Simulation summary

compound & symmetry & functional & remark & magnetic moment [Bohr magnetons per atom] \\
\hline
Au1 H2 P1 & P3_121 & r2SCAN+rVV10 & - & 0.0 \\
ordered Ga0.2Al0.8N & P3m1 & DFT-r2SCAN & - & 0.0 \\
Al1 Nb1 W2 & P4_2/mmc & DFT-PBEsol & - & 0.0 \\
Cd3 Ge4 Te7 & R3 & r2SCAN+rVV10 & - & 0.0 \\
Al2 O6 U1 & P-31m & DFT-r2SCAN & - & 0.0 \\
Cd2 Li3 Mg1 P3 & Imm2 & DFT-PBEsol & - & 0.0 \\
1T-PtS2 & P-3m1 & r2SCAN+D4 & - & 0.0 \\
Al3 Pd2 Sr1 & P6/mmm & DFT-r2SCAN & - & 0.0 \\
Ca1 P4 Rh6 & P-6m2 & DFT-PBE & - & 0.0 \\
Li2SnGeO4 & I-42m & DFT-r2SCAN & - & 0.0 \\
AgCdVO4 & P-421m & DFT-r2SCAN & - & 0.0 \\
Ag1 Ca2 Rh1 & Fm-3m & DFT-r2SCAN & - & 0.0 \\
In2ZrSi3O9 & P63/m & DFT-HSE06 & - & 0.0 \\
Th2MoC2 & I4/mmm & DFT-r2SCAN & - & 0.0 \\
O4 Pm1 Ta1 & P2_1/c & DFT-r2SCAN & 4f moments left out & 0.0 \\
ScCu2 & I4/mmm & r2SCAN+rVV10 & - & 0.0 \\